| Compound | Symmetry | System | Theory | Remark | Result |
|---|---|---|---|---|---|
| cubic AuIn3Ag12 | Im-3m | - | SCAN+rVV10 | - | density of states within about 0.4 eV of the Fermi level 0.267 states/eV per atom |
| cubic AlWTi2 | Fm-3m | Nb-for-Ti substitution (NbTi), 1/16 substitution | TM | - | density of states within about 0.4 eV of the Fermi level 0.653 states/eV per atom |
| tetragonal BiPd5Se | P4/mmm | Pb-for-Bi substitution (PbBi), 1/4 substitution | PBEsol | doubtful: the average over energy may be far from the value at the Fermi level itself, and can even change the other way | density of states within about 0.4 eV of the Fermi level 0.603 states/eV per atom |
| WC-type RuB | - | Zn-for-Ru substitution (ZnRu), 25% Zn doping | PBEsol | - | density of states within about 0.4 eV of the Fermi level 0.266 states/eV per atom |
| cubic CoRhMnGe | F-43m | - | LDA | - | density of states within about 0.4 eV of the Fermi level 0.555 states/eV per atom; spin polarisation near the Fermi level 3.16 %; largest spin moment on one atom 3.230 μB |
| monoclinic GaIn6Sb7 | C2/m | Hg-for-In substitution (HgIn) (site 1 of 3), 1/18 substitution | HSE06 | - | density of states within about 0.4 eV of the Fermi level 0.501 states/eV per atom |
| C15 Co2Ti | Fd-3m | - | r2SCAN | - | density of states within about 0.4 eV of the Fermi level 1.320 states/eV per atom |
| orthorhombic Al5AsTe3Se | Imm2 | - | PBEsol | - | density of states within about 0.4 eV of the Fermi level 0.335 states/eV per atom; highest zone-centre vibration of the computed cell 270.8 cm⁻¹ |